tetragonal titanium monosulphide (No. 129)
functional: GGA-PBEsol
remark: doubtful: it relaxed to a cell whose proportions differ from the given one's by over 8%
calculated band gap Eg: 0.0 eV

monoclinic GeSi2 (No. 8), -1% uniaxial deformation along [010]
functional: GGA-PBEsol
volume per atom: 21 Å3/atom

monoclinic InGa2N3 (No. 8)
functional: PW91
remark: doubtful
directionally averaged hole effective mass (harmonic mean): 0.190 m_e

AlBP2, ultrathin sheet
functional: PBE+D3(BJ)
CBM depth below vacuum: 3.6 eV